r2SCAN+rVV10 gives an antipolar o-ZrO2 (100) film (Pbca, freestanding, 6 cation layers thick) (indexed on a 10.1 × 5.3 × 5.1 Å cell, with 2 HCl taken up on each face per 27 Å² cell) (remark: not checked against measurements) a bond length averaged over surface chlorine atoms attached to 1 cation of 2.41 angstrom, an average net Bader charge of Cl with 1 cation neighbor at the surface of -0.63 e, a mean cation–O bond length for 4-coordinate O at the surface of 2.18 angstrom, a mean Bader charge of 4-coordinate oxygen at the surface of -1.34 e, a mean metal–ligand bond length of surface OH species attached to 2 metal centres of 2.17 angstrom and a ⟨q_Bader⟩ of μ_2-OH at the surface of -0.68 e.
r2SCAN+rVV10 gives a free-standing (-101) slab of monoclinic (P21/c) Hf0.5Zr0.5O2 with 8 cation layers (Hf and Zr in alternate planes, with 1 × (O replaced by 2 Cl) on each face per 35 Å² cell) (remark: not checked against measurements) a bond length averaged over surface chlorine atoms attached to 1 cation of 2.37 angstrom, an average net Bader charge of Cl with 1 cation neighbor at the surface of -0.63 e, a mean cation–Cl bond length for 2-coordinate Cl at the surface of 2.60 angstrom, a mean Bader charge of 2-coordinate chlorine at the surface of -0.67 e, a mean cation–O bond length for 3-coordinate O at the surface of 2.09 angstrom and a mean Bader charge of 3-coordinate oxygen at the surface of -1.30 e.
r2SCAN+rVV10 gives a free-standing (001) slab of monoclinic (P21/c) HfO2 with 6 cation layers (with 1 × (O replaced by 2 Cl) on each face per 26 Å² cell) (remark: not checked against measurements) a bond length averaged over surface chlorine atoms attached to 1 cation of 2.37 angstrom, an average net Bader charge of Cl with 1 cation neighbor at the surface of -0.63 e, a mean cation–Cl bond length for 2-coordinate Cl at the surface of 2.62 angstrom, a mean Bader charge of 2-coordinate chlorine at the surface of -0.66 e, a mean cation–O bond length for 3-coordinate O at the surface of 2.10 angstrom and a mean Bader charge of 3-coordinate oxygen at the surface of -1.27 e.